Calculated properties

Formula, Symmetry, Case, Functional, Remark, Result
rock-salt magnesium oxide, -, "Cuᵢ defect, net charge +1 e", DFT-PBEsol, "rough, as an atom is too loosely held to be harmonic", direction-independent on-site spring constant k of copper 14.8 eV/Å²
c-boron nitride, -, "Cuᵢ defect, net charge -1 e", DFT-PBEsol, "from a small supercell, whose images affect the defect strongly", smallest eigenvalue of the on-site force-constant matrix of Cu 21.0 eV/Å²; Cu self-force constant in the principal direction of intermediate stiffness 23.5 eV/Å²; maximum principal value of the onsite force-constant tensor Φii of the copper atom 43.3 eV/Å²
cubic aluminum phosphide, -, "Cu_Al defect, net charge -2 e", DFT-r2SCAN, -, direction-independent on-site spring constant k of copper 5.6 eV/Å²
cubic BAs, -, "Cu on B's site, charge -2", DFT-HSE06, -, direction-independent on-site spring constant k of copper 14.2 eV/Å²
4H-silicon carbide, -, "Cuᵢ defect, 4H structure, net charge +1", DFT-HSE06, "from a small supercell, whose images affect the defect strongly", direction-independent on-site spring constant k of copper 15.7 eV/Å²
bixbyite indium oxide, #206, "Cu_In defect, +2 charge state, on the S₆ indium site", DFT-PBEsol, sensitive to a small gap between the defect's levels, smallest eigenvalue of the on-site force-constant matrix of Cu 18.3 eV/Å²; Cu self-force constant in the principal direction of intermediate stiffness 20.8 eV/Å²; maximum principal value of the onsite force-constant tensor Φii of the copper atom 20.8 eV/Å²
wurtzite GaN, P63mc, "Cu on Ga's site, charge -1, 1 unpaired electron", DFT-HSE06, -, smallest eigenvalue of the on-site force-constant matrix of Cu 7.7 eV/Å²; Cu self-force constant in the principal direction of intermediate stiffness 8.1 eV/Å²; maximum principal value of the onsite force-constant tensor Φii of the copper atom 13.3 eV/Å²
zinc-blende indium phosphide, -, "Cu_In defect, net charge -2 e", DFT-r2SCAN, -, direction-independent on-site spring constant k of copper 4.9 eV/Å²